diffusion of the pair of substitutional W and a vacancy on Al sites along the Σ3 (112)[1-10] symmetric tilt grain boundary in L12 Al3Sc by RPBE (remark: not checked against measurements) -> point-defect segregation energy from bulk Al₃Sc (negative if exothermic) -0.99 eV